DFT results

Calculations on V_Bi in Ba2Bi2O5 (P2_1/c, monoclinic) with r2SCAN with HSE06 band edges yield a number of singly occupied orbitals in the -3 charge state of 0.00.